HSE06 hybrid DFT predicts that ZnAl2Te4 [I-4] has a lattice thermal conductivity κa at 300 K (Boltzmann transport, HSE06 hybrid functional) of 5.57 W m⁻¹ K⁻¹, a κL along b at 300 K (BTE, HSE06) of 5.57 W m⁻¹ K⁻¹, a BTE-predicted c-direction phonon thermal conductivity κph at 300 K in HSE06 of 6.34 W m⁻¹ K⁻¹, a phonon MFP at 50% of cumulative κL at 300 K from the HSE06 Boltzmann transport equation of 102.0 nm, a mean phonon thermal conductivity κph at 300 K for isotopically pure material (Boltzmann transport, HSE06) of 5.98 W m⁻¹ K⁻¹ and a τ_4ph⁻¹/τ_tot⁻¹ for heat-carrying phonons at T = 300 K (HSE06, Boltzmann equation) of 8.6 %. HSE06 hybrid DFT gives Ga4GeSb2Se [I-42m] a lattice thermal conductivity κa at 300 K (Boltzmann transport, HSE06 hybrid functional) of 8.59 W m⁻¹ K⁻¹, a κL along b at 300 K (BTE, HSE06) of 8.59 W m⁻¹ K⁻¹, a BTE-predicted c-direction phonon thermal conductivity κph at 300 K in HSE06 of 7.47 W m⁻¹ K⁻¹, a phonon MFP at 50% of cumulative κL at 300 K from the HSE06 Boltzmann transport equation of 84.2 nm, a mean phonon thermal conductivity κph at 300 K for isotopically pure material (Boltzmann transport, HSE06) of 8.34 W m⁻¹ K⁻¹ and a τ_4ph⁻¹/τ_tot⁻¹ for heat-carrying phonons at T = 300 K (HSE06, Boltzmann equation) of 9.4 %. HSE06 hybrid DFT gives KSbP2S6 [#4] a lattice thermal conductivity κa at 300 K (Boltzmann transport, HSE06 hybrid functional) of 0.43 W m⁻¹ K⁻¹, a κL along b at 300 K (BTE, HSE06) of 0.41 W m⁻¹ K⁻¹, a BTE-predicted c-direction phonon thermal conductivity κph at 300 K in HSE06 of 0.33 W m⁻¹ K⁻¹, a phonon MFP at 50% of cumulative κL at 300 K from the HSE06 Boltzmann transport equation of 9.5 nm, a mean phonon thermal conductivity κph at 300 K for isotopically pure material (Boltzmann transport, HSE06) of 0.39 W m⁻¹ K⁻¹ and a τ_4ph⁻¹/τ_tot⁻¹ for heat-carrying phonons at T = 300 K (HSE06, Boltzmann equation) of 15.6 %. HSE06 hybrid DFT gives SrHf(BO3)2 [#148] a lattice thermal conductivity κa at 300 K (Boltzmann transport, HSE06 hybrid functional) of 5.64 W m⁻¹ K⁻¹, a κL along b at 300 K (BTE, HSE06) of 5.64 W m⁻¹ K⁻¹, a BTE-predicted c-direction phonon thermal conductivity κph at 300 K in HSE06 of 3.60 W m⁻¹ K⁻¹, a phonon MFP at 50% of cumulative κL at 300 K from the HSE06 Boltzmann transport equation of 25.7 nm, a mean phonon thermal conductivity κph at 300 K for isotopically pure material (Boltzmann transport, HSE06) of 5.03 W m⁻¹ K⁻¹ and a τ_4ph⁻¹/τ_tot⁻¹ for heat-carrying phonons at T = 300 K (HSE06, Boltzmann equation) of 7.7 %.